{"compound": "rock-salt magnesium oxide", "system": "substitutional Li impurity at the Mg site, in its lowest form at each charge", "method": "HSE06", "remark": "the supercell may bias an open shell's anisotropy; it may have changed its form; not checked against measurements", "ΔEf at +2% biaxial strain in the (001) plane, lowest-energy defect orientation, q = +1, EF = E_VBM [meV]": -62}
{"compound": "cubic boron arsenide", "system": "As on the B site complexed with H at an interstitial site, in its lowest form at each charge", "method": "HSE06", "remark": "a charge isn't stable at this strain; not checked against measurements", "ΔEf at +2% biaxial strain in the (001) plane, lowest-energy defect orientation, q = -1, EF = E_VBM [meV]": -803}
{"compound": "3C-silicon carbide", "space_group": "F-43m, #216", "system": "substitutional B impurity at the C site, in its lowest form at each charge", "method": "HSE06", "remark": "the spin is unsure; a charge isn't stable at this strain; not checked against measurements", "ΔEf at +2% biaxial strain in the (001) plane, lowest-energy defect orientation, q = +1, EF = E_VBM [meV]": -104}
{"compound": "diamond cubic Si", "space_group": "Fd-3m", "system": "interstitial Ta, in its lowest form at each charge", "method": "HSE06", "remark": "a charge isn't stable at this strain", "ΔEf at +2% biaxial strain in the (001) plane, lowest-energy defect orientation, q = -1, EF = E_VBM [meV]": -221}
{"compound": "bixbyite indium oxide", "space_group": "Ia-3, #206", "system": "substitutional Sc impurity at the In site, in its lowest form at each charge", "method": "HSE06", "remark": "the supercell may bias an open shell's anisotropy; it may have changed its form; not checked against measurements", "ΔEf at +2% biaxial strain in the (001) plane, lowest-energy defect orientation, q = +1, EF = E_VBM [meV]": -36}
{"compound": "zinc-blende GaAs", "space_group": "F-43m", "system": "interstitial O, in its lowest form at each charge", "method": "HSE06", "remark": "it may have changed its form", "formation energy relative to the unstrained crystal at +2% biaxial strain in the (001) plane, most stable orientation, defect charge 0 [meV]": -160, "formation enthalpy change of the defect in charge state 0 with uniaxial loading along [110] to +1% strain, preferred orientation [meV]": -74}